First-principles data

At the r2SCAN+rVV10 level, ZnBiLaO$_{4}$ (C222$_{1}$, orthorhombic) (no spin) shows a density of 7.87 g/cm³ and a cohesive energy of 5.04 eV/atom.